NbAs (I41md) | DFT-r2SCAN | density 7.92 g/cm³ | energy above competing phases -107 meV/atom | cohesive energy 5.44 eV/atom | states at Fermi level 0.06 per eV per atom; vs observed: density 7.93 g/cm³ (tetragonal)